Computed values

Formula & Symmetry & Method & Result \\
\hline
Ca3Ni2Sn4 & C2/m & r2SCAN meta-GGA & elastic tensor component C$_{11}$ 84.0 GPa; elastic tensor component C$_{12}$ 47.6 GPa; elastic tensor component C$_{13}$ 36.8 GPa; elastic tensor component C$_{22}$ 124 GPa; elastic tensor component C$_{23}$ 26.8 GPa; elastic tensor component C$_{33}$ 101 GPa \\
Ag$_{6}$TlF$_{12}$ & R$\bar{3}$ & r2SCAN meta-GGA & elastic tensor component C$_{11}$ 75.9 GPa; elastic tensor component C$_{12}$ 52.8 GPa; elastic tensor component C$_{13}$ 62.3 GPa; elastic tensor component C$_{33}$ 91.1 GPa; elastic tensor component C$_{44}$ 14.6 GPa; elastic tensor component C$_{14}$ -0.4 GPa \\